First-principles data

WMoO6 (P21) | DFT (PBEsol) | shortest center-to-vertex distance in the O coordination polyhedron: 1.736 Å | longest center-to-vertex distance in the O coordination polyhedron: 2.038 Å
cubic BaSrMnWO6 (F-43m), at 16 GPa | DFT (PBEsol) (remark: doubtful) | shortest center-to-vertex distance in the O coordination polyhedron: 1.897 Å
monoclinic HfZrO4 (HZO) (Pc) | DFT (r2SCAN) | shortest center-to-vertex distance in the O coordination polyhedron: 2.024 Å | longest center-to-vertex distance in the O coordination polyhedron: 2.271 Å
monoclinic RbOH (rubidium hydroxide) (P2_1/m), -0.75% biaxial strain in the (010) plane | DFT (PBEsol) (remark: doubtful) | shortest center-to-vertex distance in the O coordination polyhedron: 0.976 Å | longest center-to-vertex distance in the O coordination polyhedron: 0.976 Å
monoclinic BaTi2O5 (barium dititanate) (C2/m) | DFT (PBE) | shortest center-to-vertex distance in the O coordination polyhedron: 1.736 Å | longest center-to-vertex distance in the O coordination polyhedron: 2.203 Å
monoclinic MgZn2O3 (magnesium zinc oxide) (C2/m) | DFT (PBEsol) | shortest center-to-vertex distance in the O coordination polyhedron: 2.107 Å | longest center-to-vertex distance in the O coordination polyhedron: 2.143 Å
tetragonal K2Zn6O7 (potassium zinc oxide) (P4_2/mnm) | DFT (r2SCAN) (remark: doubtful: the cell's symmetry or starting geometry may have kept it from a lower structure) | shortest center-to-vertex distance in the O coordination polyhedron: 1.867 Å | longest center-to-vertex distance in the O coordination polyhedron: 2.035 Å
δ-HAlO2 (Pmn2_1) | DFT (PBE) (remark: doubtful) | shortest center-to-vertex distance in the O coordination polyhedron: 1.039 Å | longest center-to-vertex distance in the O coordination polyhedron: 1.514 Å